DFT results

DFT-PBE run on CdS (cadmium sulfide), (11-20)-cut slab, about 8 Å thick, with Te for the outermost S finished: EA = 3.86 eV
DFT-PBEsol run on CoNiSi4 (R-3m), (11-20) surface, 5.7 Å film finished: surface formation energy = 1.85 J m⁻²